| formula | symmetry | case | functional | remark | result |
|---|---|---|---|---|---|
| Pb2TaSnO6 | P4/mmm | - | r2SCAN | - | near-Fermi-level density of states (DOS, window half-width ≈ 0.2 eV) 0.363 states/eV per atom |
| TaVWN3 | Amm2 | - | LAK | - | near-Fermi-level density of states (DOS, window half-width ≈ 0.2 eV) 0.422 states/eV per atom |
| CuAlH4 | Cmmm | - | PBE+D3(BJ) | - | near-Fermi-level density of states (DOS, window half-width ≈ 0.2 eV) 0.020 states/eV per atom |
| FeCoPtNi | Pmm2 | -1.6% uniaxial strain along [010] | PBEsol | - | near-Fermi-level density of states (DOS, window half-width ≈ 0.2 eV) 1.025 states/eV per atom; average vF 2.774 10⁵ m/s; spin polarisation in the vicinity of the Fermi level -59.27 %; highest spin moment of any atom 2.742 μ_B; E_strained − E_unstrained 1.082 meV atom⁻¹; uniaxial stress (tension positive) -1.694 GPa |
| MoReS4 | P-6m2 | - | r2SCAN | - | near-Fermi-level density of states (DOS, window half-width ≈ 0.2 eV) 0.561 states/eV per atom |
| HfW3C2N2 | Pmm2 | - | PBE | - | near-Fermi-level density of states (DOS, window half-width ≈ 0.2 eV) 0.448 states/eV per atom |
| delta-TaNi3 | - | -3.6% uniaxial strain along [001], other dimensions held | PBEsol | - | near-Fermi-level density of states (DOS, window half-width ≈ 0.2 eV) 0.600 states/eV per atom; E_strained − E_unstrained 20.90 meV atom⁻¹; uniaxial stress (tension positive) -16.08 GPa |
| Cd4Se3S | Pm-3m | +2% biaxial strain in the (001) plane | PBEsol | doubtful | near-Fermi-level density of states (DOS, window half-width ≈ 0.2 eV) 0.155 states/eV per atom |
| Ni3Ga2Sb2 | C2/m | +3% uniaxial strain along [100] | PBE | - | near-Fermi-level density of states (DOS, window half-width ≈ 0.2 eV) 0.457 states/eV per atom; E_strained − E_unstrained 5.040 meV atom⁻¹; uniaxial stress (tension positive) 3.193 GPa |
| SbTaP2I2 | P-6m2 | - | r2SCAN+rVV10 | - | near-Fermi-level density of states (DOS, window half-width ≈ 0.2 eV) 0.438 states/eV per atom |
| NiAl2 | P-3m1 | - | AM05 | - | near-Fermi-level density of states (DOS, window half-width ≈ 0.2 eV) 0.422 states/eV per atom |
| rock-salt GeC | - | - | GFN1-xTB (tight binding) | - | near-Fermi-level density of states (DOS, window half-width ≈ 0.2 eV) 0.469 states/eV per atom; average vF 5.409 10⁵ m/s; total-energy difference E − E_R-3m 1039 meV atom⁻¹ |